First-principles data

Compound, Space group, System, Method, Remark, Calculated Eg [eV]
BaScAuTe3, Cmcm, "(110) surface, 4.2 Å film", HSE, "doubtful: the cells may differ in a second way, such as a distortion that only some of them made, so their differences needn't come from the stated change", 1.26
AgCu2, I4/mmm, "(110) surface, 5.7 Å film", HSE, -, 0.00
titanium vanadium germanide (Ti2VGe2), P4/mbm, "(101) face, film thickness 9.3 Å", r²SCAN, -, 0.00
Bi1 Ge2 Hf1 O8, -, "film, in (100) orientation,, thickness t ≈ 10 Å", HISS, -, 0.00
ordered YAs0.5Sb0.5 (11-20), P6_3/mmc, film thickness 8.3 Å, HSEsol, -, 0.34
Ba2CaSeO6, Fm-3m, "(110) surface, 8.7 Å film", HISS+SOC, -, 3.94
Ta4CN3, P-6m2, "(11-20) surface, 5.9 Å film", HSE, -, 0.00
Al1 As3 Ga4 N2, Cm, -, HSE, -, 0.00
Ge1 Hf1 O8 Si2 (010), Cmm2, film thickness 9.5 Å, r²SCAN, -, 2.96
BeP2, C2/c, -, HSE, -, 1.55
Ba-Sr-Zn compound Ba2SrZn, -, "film, in (110) orientation,, thickness t ≈ 8 Å", GGA-PBEsol, -, 0.00
LaRhGe, I41md, "(110) surface, 4.6 Å film", r²SCAN, -, 0.00
ordered Sn0.5Ge0.5O2 (100), I4_1md, film thickness 9.8 Å, r2SCAN+D3(BJ), doubtful: the cell isn't fully relaxed, 1.35
FrNaH2, P4/nmm, "(100) surface, 18.0 Å film", GGA-PBEsol, -, 2.43
Fe4Co, Fmmm, "(001) surface, 9.9 Å film", HSEsol, -, 0.00
Sc-Pd-Ga compound ScPdGa, -, "film, in (001) orientation,, roughly 8 Å in thickness, outermost Ga sites occupied by Si", HSE, -, 0.00
Hf1 Se2 Ta1 Te2, P2/m, -, r2SCAN+rVV10+SOC, -, 0.00
Br2 Cl2 Mg1 Rb2 (100), I4/mmm, film thickness 5.0 Å, vdW-DF-cx, -, 4.44
Ba4 Ga1 Sn8 Tl1 Zn6, I-42m, -, HSE, -, 0.00
Co-Cu compound Co2Cu5, C2/m, -, r2SCAN+rVV10, -, 0.00
Al1 S3 Si1, P-31m, -, HSE, -, 2.68
Ba-Pd-Li-Zn compound BaPdLiZn, R3m, -, r2SCAN+D3(BJ)-ATM, -, 0.00
Mn-Fe-Ga compound MnFeGa, I4mm, -, HSE, -, 0.00
Sc6Se5S, C2/m, "(010) surface, 11.4 Å film", HSE, -, 0.00